Simulation summary

Q: What does transition-state theory on rev-vdW-DF2//r²SCAN+rVV10 (no better than guessing on published processes) give for the initial uptake of bis(tert-butylimido)bis(dimethylamido)molybdenum with no inhibitor on amorphous Si3N4 with 4.3 NH2 and 4.3 NH per nm² versus amorphous SiO2 with 4.1 OH per nm² (precursor at 10 Pa) (remark: this method missed its lab check on sticking probabilities; first steps on ideal surfaces, not a film's selectivity; one patch of a glass that a learned potential made; the slab has a lower form; this approach missed its lab check on selectivity; uptake on SiO2 may be too high)?
A: The difference in log10 uptake rate between Si3N4 and SiO2 (150 °C, first minus second) is -6.9, the difference in log10 uptake rate between Si3N4 and SiO2 (250 °C, first minus second) is -7.3 and the difference in log10 uptake rate between Si3N4 and SiO2 (350 °C, first minus second) is -7.6.